Calculated properties

[RPBE] ScAl [Pm-3m], Sc on Al's site paired with one Al vacancy (remark: not checked against measurements): binding energy (positive if they attract) (Al vacancy and Sc on Al's site) = -0.02 eV
[rev-vdW-DF2//r2SCAN+rVV10] hydroxylated monoclinic ZrO2 (-111) surface with a bridging OH density of 4.5 nm⁻², reaction O-H* + Mo(NtBu)2(NMe2)2 → O-Mo(NtBu)(NHtBu)(NMe2)2* (Mo(NtBu)2(NMe2)2 = bis(tert-butylimido)bis(dimethylamido)molybdenum), 1.33 nm² cell (remark: r2SCAN+rVV10 missed its lab check on barriers; includes a rearrangement of the surface): activation barrier (from the adsorbed state) = 0.28 eV
[r2SCAN-D4//ωB97X-D3(BJ)] electron-attachment-induced cleavage of vapor-phase SF3Br into neutral SF2Br and the atomic fluorine anion (remark: not checked against measurements): thermochemical threshold energy at 0 K = 0.36 eV
[r2SCAN-D4/SMD//B3LYP-D4 with no outer waters and a literature proton hydration energy] WO2Cl(OH)2(H2O)- + Cl- + H+ = WO2Cl2(OH)(H2O)- + H2O (aqueous) (remark: not checked against measurements, and ωB97M-V/SMD's mean absolute error on binding constants is 8.1 log units): log10 of the equilibrium constant at 25 °C = 4.7
[ωB97M-V/SMD//B3LYP-D4] transition state in the aqueous cleavage of the Ge-H bond of GeH(GeH3)(OH)-H (a cluster model of germanium) by HF, 3 further explicit waters, etchant at 1 mol/L, direct path with no adduct; at this point: Ge-F forms, Ge-H breaks and 4 H transfers: Ge-H Wiberg bond order (bond to the leaving group) = 0.40, intrinsic atomic orbital charge on the central Ge = 0.94 e, intrinsic atomic orbital charge on the leaving H = -0.25 e, Ge-F Wiberg bond order (forming bond) = 0.42
[r2SCAN+rVV10] La,Ga-codoped polar orthorhombic (Pca2_1) Hf0.5Zr0.5O2 with La on 6.25% and Ga on 6.25% of the cation sites and compensating vacancies on 3.12% of the O sites, stress-free, one quasi-random Hf14Zr14La2Ga2O62 cell (remark: not checked against measurements): Hill bulk modulus = 195 GPa, Hill shear modulus = 94 GPa
[TASK on r2SCAN geometries] SiGe (F-43m) at a substitutional C doping level of 8.7×10²⁰ cm⁻³ (Ge-site dopant fraction x = 3.7%), ordered alloy, periodic array of neutral dopants, at the undoped r2SCAN lattice, no spin-orbit coupling (remark: not checked against measurements): number of free carriers per dopant in the host's bands = 0.00
[detailed balance with unit sticking on r2SCAN+rVV10//rev-vdW-DF2] Al(CH3)2Cp adsorbed on Al-terminated Al3Ta(110) (remark: the same calculation in rev-vdW-DF2 missed its lab check on binding energies; some starts fell apart, so it may be short-lived): log10 of the desorption rate constant in s⁻¹ (200 °C) = 2.0, log10 of the desorption rate constant in s⁻¹ (300 °C) = 5.0, log10 of the desorption rate constant in s⁻¹ (400 °C) = 7.1